DFT results

Calculations on tetragonal CrFeGe3 (P-4c2) with r²SCAN yield a density of 7.37 g/cm³, an energy above competing phases of 183 meV/atom, a cohesive energy of 3.80 eV/atom and a states at Fermi level of 0.20 per eV per atom. With r²SCAN, we obtain for full-Heusler Ru2SnZr a density of 10.28 g/cm³, an energy above competing phases of -194 meV/atom and a cohesive energy of 6.04 eV/atom.